First-principles data

Pb replacing Au at the Σ7 (321)[-111] symmetrical tilt grain boundary in face-centred cubic Au, GB area per Pb atom 0.32 nm², pulled perpendicular to the GB at 0 K with Poisson contraction suppressed, GBs spaced 12 Å apart in a 44-site bicrystal of minimum transverse size 5.1 Å, strain referred to the length L_0 of the pure bicrystal by r2SCAN meta-GGA (remark: a rearranged structure's, as its atoms slid first) -> most-stretched Au–Au bond length at peak stress 4.13 angstrom, radius of the largest void at peak stress, measured to the nearest nucleus 2.3 angstrom, maximum interatomic lateral slip at the point of maximum stress 0.7 angstrom